Computed values

Within r2SCAN, BaNi2Al9 (space group P6/mmm, hexagonal) is found to have a mean energy of a set of vacancies of 0.66 eV.

BaAl4Sb2O12 (space group I4/m) was studied in HSE06, where its calculated least direct gap equals 5.57 eV, its calculated band gap with spin-orbit coupling equals 5.57 eV, its density equals 5.29 g/cm³ and its energy above competing phases equals -11 meV/atom.

Within r2SCAN, the (011) surface of ScIrAl (space group Pnma) is found to have a surface energy of 1.72 J/m2.

Sr2Ca2NF5 (space group Immm, orthorhombic) was studied in r²SCAN+rVV10, where its net magnetic moment equals 0.00 μB/atom.

Within r²SCAN, against HSE06's band edges, interstitial Cu in Sr2SnO4 (space group Cmce) is found to have a defect's donor level, below the conduction-band bottom of 0.22 eV, a defect's acceptor level, above the valence-band top of 4.38 eV and a defect's deepest level, from the nearer band edge of 1.82 eV.

Within r2SCAN, Cs2SnSe3 (space group C2/m, monoclinic) is found to have an electronic permittivity by r2SCAN of 4.01.

ZnMnSi2O6 (space group P2_1/c, monoclinic) was studied in r²SCANh, where its formation energy equals -2.59 eV/atom.

Mg3In2Se6 (space group R3, rhombohedral) was studied in DD-r²SCANH with spin-orbit coupling, where its excess of the least direct gap over the band gap by DD-r2SCANH equals 0.00 eV.

Zn8Ge7SiTe8O48 (space group P312) was studied in r²SCANh, where its net magnetic moment equals 0.00 μB/atom.

the LaCo2Ga5 (110) surface (space group Immm, orthorhombic) was studied in r2SCAN, where its surface energy equals 1.37 J/m2.

Within r²SCAN+D4, WO2ClF (space group Cc, monoclinic) is found to have a formation energy of -2.21 eV/atom.

Within r2SCAN, Ba3Mo2O8 (space group C2/c) is found to have a volume of 17.2 Å³/atom.